DFT results

Crystal; System; Functional; Remark; Binding energy (positive if bound) relative to a free N atom (charge +2 before and after) [eV]; Binding energy (positive if bound) relative to a free N atom (Fermi level at the VBM of amorphous InGaZnO4) [eV]; Binding energy (positive if bound) relative to a free N atom (Fermi level at mid-gap of amorphous InGaZnO4) [eV]
near-interfacial V_O defect with one N atom added, a-Al₂O₃ on a-InGaZnO₄; 6.4 angstroms inside the InGaZnO₄ (amorphous) from interface 1; DFT (r2SCAN); "one site in one model; the defect moves or rebonds away from this site; a lower structure may be missing; includes a wider rearrangement of the stack; not checked against measurements"; 2.61; 3.84; 3.08
V_O + N near the interface of a-SiO₂ on a-InGaZnO₄ (model 2); 2.3 angstroms inside the InGaZnO₄ (amorphous) from interface 1; HISS; "one site in one model; the defect moves or rebonds away from this site; an unsure charge correction; a lower structure may be missing; includes a wider rearrangement of the stack; not checked against measurements"; 1.05; 2.41; 1.05